crystal & theory & remark & energy change upon incorporation by exchange with a surface atom [eV] \\
\hline
lone W atom adsorbed on Cu(100) with both in-plane lattice constants expanded by 1.5% & r2SCAN+rVV10 & functionals disagree on its spin & -1.329 \\